DFT results

Formula, Symmetry, Functional, Remark, Result
Cu2HgGeSe2Te2, "Fmm2, orthorhombic", HISS, doubtful, calculated minimum vertical band gap 0.619 eV
Cs3KPt2H4, "P-4m2, tetragonal", DFT (LDA), -, V/N 25.7 Å3/atom